DFT results

1. monoclinic ZrO2, zirconium-site nickel (Ni_Zr), charge +1, spin 1/2, about C1 symmetry, nucleus: Ni with 6 O at 1.84 to 2.05 Å, part of the defect, 1.93 Å from the atom with the most spin: DD-PBE0 on HSE06 geometries (remark: transition-metal guests' couplings missed their lab check; a lower, rearranged state exists; much of the isotropic part may be the PAW potential's error; the orbital term is left out, and may be large) isotropic ⁶¹Ni hyperfine interaction 17.2 MHz
2. BN [F-43m], Ni on B's site, charge +1, spin 1, about Cs symmetry, nucleus: Ni with 4 N at 1.77 Å, part of the defect and with the most spin: r²SCAN on HSE06 geometries (remark: transition-metal guests' couplings missed their lab check; much of the isotropic part may be the PAW potential's error; the orbital term is left out, and may be large) isotropic ⁶¹Ni hyperfine interaction 44.4 MHz
3. Si2N2O [No. 36], silicon-site nickel (Ni_Si), charge +1, spin 5/2, about C1 symmetry, nucleus: Ni with 1 O at 1.75 Å and 3 N at 1.85 to 1.89 Å, part of the defect and with the most spin: r²SCAN on HSE06 geometries (remark: transition-metal guests' couplings missed their lab check; much of the isotropic part may be the PAW potential's error; the orbital term is left out, and may be large) isotropic ⁶¹Ni hyperfine interaction 41.8 MHz